{"compound": "Ir(111) surface with a 1/4 ML (2×2) oxygen overlayer in fcc hollow sites", "system": "surface Ir atom (bonded to 9 Ir, and to I and Hf of the adsorbate; 1.2 Å below the adsorbate-free surface's top heavy atom) beside intact adsorbed HfI4, coverage 0.98 per nm²", "method": "r2SCAN+rVV10", "remark": "partly dissociated, with a bond stretched by over 18%; at best metastable, as a reacted form is lower; a bond of the surface opens", "d_min(Ir–Ir) [Å]": 2.68, "max. Ir-Ir bond distance [Å]": 2.75, "surface–adsorbate Ir–I bond length [Å]": 2.73, "surface–adsorbate Ir–Hf bond length [Å]": 2.97}